DFT results

NiAl2O4 [I41/amd], Au substituting for Ni, 1 in 4 by PBEsol => cell length a 5.758 Å, length of lattice vector c 8.186 Å, average distance from the dopant site to its 4 nearest neighbors 2.121 Å, change in average atomic volume 3.323 %
monoclinic Ca1 La4 Mg1 Se6 [P2/m] by r²SCAN => average distance from Se to its 6 nearest neighbors 3.000 Å
cubic Cl2 Hg3 Te2 [I213], As(Te) defect, 1-in-8 replacement by rMS-RPBEl (remark: doubtful: it includes the strain energy of another functional's geometry) => substitutional energy 1.02 eV
Ca3Ni2Sn4 [C2/m] by r²SCAN => cell volume per atom 23.8 Å^3/atom
monoclinic Ag6 Au2 Mn1 [C2/m] by r2SCAN+rVV10 => cell volume per atom 16.8 Å^3/atom
V3Ni4Si4 [Immm], neutral V vacancy (6-fold site), 33-atom cell by SCAN+rVV10 (remark: doubtful) => net μ_spin per cell 9.289 Bohr magnetons
trigonal As2 Ga1 In2 Sb1 [P-3m1] by PET-OMat-S (machine-learned potential) => Hill-averaged shear modulus G_H 16.84 GPa, Young's modulus E in the Hill approximation 45.85 GPa, c11 76.64 GPa, c12 50.72 GPa, c13 42.00 GPa, c33 73.60 GPa
monoclinic P1 Pt8 Y2 [Cm], O(i)^× defect, calculated in a cell of 33 atoms by MS-B86bl => near-Fermi-level density of states (DOS, window half-width ≈ 0.4 eV) 0.433 states/eV per atom
Sc3Pd2 [P4/mbm], (100) surface, 10.9 Å film by r²SCAN => work function φ 3.63 eV
monoclinic Be1 Te2 Zn1 [Cm], (010) facet, 4.1 Å thick film by HISS => theoretical minimum direct band gap 3.825 eV
orthorhombic Al3 Ga1 In3 P7 [Imm2], Cd(In) defect (site 1 of 3), 1-in-6 replacement by r2SCAN+rVV10 => theoretical max. energy gap near E_F 1.532 eV, theoretical energy separation between the highest filled and lowest empty states 0.000 eV
ZrTiAg8 [C2/m] by LDA (VWN) => theoretical E_gap 0.00 eV
tetragonal Ag2 Au1 [I4/mmm] by r2SCAN+SOC => near-Fermi-level density of states (DOS, window half-width ≈ 0.4 eV) 0.264 states/eV per atom
hexagonal Cu1 La1 Mg4 [P-62m], Ca(Mg) defect (next to 2 Cu, 2 La and 8 Mg), 1-in-24 replacement by PBEsol => substitutional energy 0.53 eV
tetragonal Ba2 Bi1 Cu3 O6 [P4/mmm], (101) facet, 3.7 Å thick film by r2SCAN+rVV10 => work function φ 3.79 eV
rhombohedral F6 Mg1 Mn2 [R-3], (0001) facet, 20.3 Å thick film by TM => largest single-site spin moment (m_max) 4.584 Bohr magnetons